GaAs, gallium vacancy defect, charge 0, spin 3/2, about C3v symmetry, nucleus: As with 4 Ga at 2.45 to 2.47 Å, 6.9 Å from the atom with the most spin, mean of 6 alike by HSE06 hybrid DFT -> ⁷⁵As nuclear quadrupole coupling constant 15.1 MHz, EFG asymmetry (V$_{xx}$ − V$_{yy}$)/V$_{zz}$ 0.53, net spin within the atom's Voronoi cell 0.044 electrons, net s-electron spin within the atom's projector augmented-wave sphere 0.001 electrons, integrated p spin density inside the atomic PAW sphere 0.026 electrons
alpha-quartz SiO2 (space group P3221), As on Si's site next to As on Si's site, charge +1, spin 1/2, about C1 symmetry, nucleus: As with 4 O at 1.71 to 2.00 Å, part of the defect and with the most spin by PBEsol on HSE06 geometries (remark: this charge is never the stable one) -> ⁷⁵As nuclear quadrupole coupling constant -83.2 MHz, net spin within the atom's Voronoi cell 0.350 electrons